## CHf2N4 (#164), native Hf interstitial
r2SCAN with HSE06 band edges results
number of unpaired electrons per defect of charge +4: 0.00
number of unpaired electrons per defect of charge +2: 0.00
number of unpaired electrons per defect of charge 0: 0.00
number of unpaired electrons per defect of charge -1: 1
number of unpaired electrons per defect of charge -2: 0.00
number of unpaired electrons per defect of charge -3: 1

## brownmillerite In2O5Sr2, In monovacancy, 4b (0.25, 0.56, 0.03)
r2SCAN with HSE06 band edges results
number of unpaired electrons per defect of charge +1: 0.00
number of unpaired electrons per defect of charge 0: 1
number of unpaired electrons per defect of charge -1: 0.00
number of unpaired electrons per defect of charge -2: 1
number of unpaired electrons per defect of charge -3: 0.00

## As2BaO6 (#15), Cr atom occupying an As lattice site, 4e site (0, 0.69, 0.25)
r2SCAN with HSE06 band edges results
number of unpaired electrons per defect of charge +1: 0.00
number of unpaired electrons per defect of charge 0: 1
number of unpaired electrons per defect of charge -1: 2
number of unpaired electrons per defect of charge -2: 3
number of unpaired electrons per defect of charge -3: 4

## Ag2Se2SnTe (#36), Eu atom occupying an Ag lattice site
r2SCAN+rVV10 with HSE06 band edges results
remark: further charges may be stable
number of unpaired electrons per defect of charge +1: 7

## IrO6Y3 (#148), O monovacancy, 18f lattice site located at 0.04, 0.21, 0.4
r2SCAN with HSE06 band edges results
remark: further charges may be stable
number of unpaired electrons per defect of charge +1: 1
number of unpaired electrons per defect of charge 0: 0.00

## hexagonal RbMgF3 (P63/mmc), interstitial F
r2SCAN with HSE06 band edges results
number of unpaired electrons per defect of charge +1: 0.00
number of unpaired electrons per defect of charge 0: 1
number of unpaired electrons per defect of charge -1: 0.00

## ZnAlAsS (R3m), Mn on Zn's site
r2SCAN with HSE06 band edges results
number of unpaired electrons per defect of charge 0: 5

## γ-yttrium disilicate (#14), Si monovacancy
r2SCAN with HSE06 band edges results
number of unpaired electrons per defect of charge +2: 0.00
number of unpaired electrons per defect of charge +1: 1
number of unpaired electrons per defect of charge 0: 0.00
number of unpaired electrons per defect of charge -2: 0.00
number of unpaired electrons per defect of charge -3: 1
number of unpaired electrons per defect of charge -4: 0.00